1. Cd₆SSe₅ [Cm], chlorine on the selenium site (site 2 of 5), 10% Cl: r2SCAN meta-GGA cell length a 22.50 Å, b 4.334 Å, length of lattice vector c 7.084 Å, mean distance between the dopant and its 4 nearest neighbours 2.797 Å, ΔV/V (per-atom volumes) 1.602 %